Calculated properties

| Compound | System | Method | Remark | Reaction threshold energy from thermochemistry at 0 K [eV] |
|---|---|---|---|---|
| gas-phase ion-pair formation e⁻ + Hmmp → (CH3)2COH⁺ + CH2OMe⁻ (rearranged) + e⁻ | parent molecule: 1-methoxy-2-methyl-2-propanol | PBE0-D3(BJ)//ωB97X-D3(BJ) | not checked against measurements | 7.77 |
| gas-phase dissociative electron attachment e⁻ + ZnCl(OMe) → ZnCl⁻ + OCH3 | - | CCSD(T)//ωB97X-D3(BJ) | not checked against measurements | 1.53 |
| the gas-phase dissociative ionization e⁻ + InCl2(NH3) → InCl(NH3) + Cl⁺ + 2 e⁻ | - | r2SCAN-D4//ωB97X-D3(BJ) | not checked against measurements | 15.52 |
| gas-phase dissociative ionization e⁻ + IrCp(CO)(N2) → Ir(CO)(N2) + Cp⁺ + 2 e⁻ | - | PBE0-D3(BJ)//ωB97X-D3(BJ) | not checked against measurements | 11.73 |
| F⁺ fragment ion production via e⁻ + ZrOF2 → ZrOF + F⁺ + 2e⁻ in the gas phase | - | CCSD(T)//ωB97X-D3(BJ) | not checked against measurements | 23.84 |
| gas-phase dissociative ionization e⁻ + LaH(vinyl)2 → LaH(vinyl)⁺ + C2H3 + 2 e⁻ | - | ωB97M-V//ωB97X-D3(BJ) | not checked against measurements | 8.59 |
| gas-phase dissociative ionization e⁻ + AlH3(NHMe2) → AlH3 + HNMe2⁺ + 2 e⁻ | - | r2SCAN-D4//ωB97X-D3(BJ) | not checked against measurements | 9.34 |
| gas-phase electron–ZrCl3 collision process yielding the ZrCl2⁺ fragment ion, a neutral Cl atom and 2 free electrons | - | CCSD(T)//ωB97X-D3(BJ) | not checked against measurements | 12.54 |
| gas-phase dissociative electron attachment e⁻ + SiF(OMe)2 → SiF(OMe) + OCH3⁻ | - | ωB97M-V//ωB97X-D3(BJ) | not checked against measurements | 1.11 |
| the gas-phase dissociative ionization e⁻ + Ti(NMe2)(OH)2 → Ti(NMe2)(OH)⁺ + OH + 2 e⁻ | - | ωB97M-V//ωB97X-D3(BJ) | not checked against measurements | 11.39 |
| reaction CrF4(g) + e⁻ → CrF3⁺(g) + F⁻(g) + e⁻ | - | ωB97M-V//ωB97X-D3(BJ) | not checked against measurements | 11.81 |
| Br⁺ fragment ion production via e⁻ + AsH2Br → AsH2 + Br⁺ + 2e⁻ in the gas phase | - | CCSD(T)//ωB97X-D3(BJ) | not checked against measurements | 14.21 |
| NH2⁺ + AlCl(NH2) + 2e⁻ fragmentation channel of gas-phase AlCl(NH2)2 under electron impact | - | ωB97M-V//ωB97X-D3(BJ) | not checked against measurements | 15.77 |
| F⁺ fragment ion production via e⁻ + C2F5Br → CF3CFBr + F⁺ + 2e⁻ in the gas phase | parent molecule: bromopentafluoroethane | r2SCAN-D4//ωB97X-D3(BJ) | - | 22.33 |
| the gas-phase ion-pair formation e⁻ + ScF3 → ScF2⁺ + F⁻ + e⁻ | - | CCSD(T)//ωB97X-D3(BJ) | not checked against measurements | 10.61 |
| gas-phase dissociative ionization e⁻ + SiCp → Si⁺ + Cp + 2 e⁻ | - | B2GP-PLYP-D3(BJ)//ωB97X-D3(BJ) | not checked against measurements | 11.06 |
| e + IrCl → Ir+ + Cl- + e (ion-pair production, gas phase) | - | B2GP-PLYP-D3(BJ)//ωB97X-D3(BJ) | not checked against measurements; a ground state's spin is unsure | 8.76 |
| gas-phase ion-pair formation e⁻ + Ga(C5Me5)Me2 → GaMe2⁺ + C5Me5⁻ + e⁻ | - | B2GP-PLYP-D3(BJ)//ωB97X-D3(BJ) | not checked against measurements | 7.43 |
| dissociative electron capture by gaseous HfF4(NH3) to form the HfF4⁻ anion and neutral NH3 | - | CCSD(T)//ωB97X-D3(BJ) | not checked against measurements | 0.62 |
| the gas-phase dissociative ionization e⁻ + Hacnac → CH3C(O)CHC(CH3)NH + CH3⁺ + 2 e⁻ | parent molecule: 4-methylamino-3-penten-2-one | ωB97M-V//ωB97X-D3(BJ) | - | 13.10 |
| gas-phase electron–TiCl3(O2CH) collision process yielding the TiCl2(O2CH)⁺ fragment ion, a neutral Cl atom and 2 free electrons | - | B2GP-PLYP-D3(BJ)//ωB97X-D3(BJ) | not checked against measurements | 11.54 |
| gas-phase ion-pair formation e⁻ + HfCp2F → HfCpF⁺ + Cp⁻ + e⁻ | - | r2SCAN-D4//ωB97X-D3(BJ) | not checked against measurements | 9.18 |
| gas-phase dissociative electron attachment e⁻ + Ge(OMe) → Ge + OCH3⁻ | - | PBE0-D3(BJ)//ωB97X-D3(BJ) | not checked against measurements; an atom's spin-orbit lowering may be too small | 2.17 |
| loss of H⁻ from VH3 on gas-phase electron attachment to leave neutral VH2 | - | ωB97M-V//ωB97X-D3(BJ) | not checked against measurements | 1.44 |